First-principles data

Q: What does rVV10 give for C5H12O4 (I-4) (under an applied pressure of 2 GPa)?
A: The mean electron effective mass is 0.82 m_e.

Task: estimate the rMS-RPBEl result for RhCo4Ti3 (R-3m).
Answer: volume 12.6 Å³/atom